Calculated properties

orthorhombic NiGe in Pnma, +3% uniaxial strain along [010], other dimensions held | DFT-LDA | DOS within ~0.2 eV of EF: 0.348 states/eV per atom
AlB6N4P3 in R3m | GGA-PBEsol (remark: without LO-TO splitting) | highest optical phonon frequency at Γ: 1120 1/cm
Ni₇Au in Fm3̄m | HSE06 hybrid DFT (remark: doubtful: the cells may be in different spin or electronic states, so their differences needn't come from the stated change; without LO-TO splitting) | highest optical phonon frequency at Γ: 278 1/cm
Rb₄AuI₃ in Cmmm, at 4 GPa | GGA-PBEsol | calculated electronic band gap: 3.35 eV